compound	theory	first-electron thermal trap depth below the CBM [eV]	effective electron correlation energy U [eV]	binding energy [eV]
three-coordinated O vacancy next to Ta and Sc dopants in HfO₂ (Δμ(O) = −1.6 eV)	VASP (HSE06 single points, Freysoldt)	2.00	0.139	0.605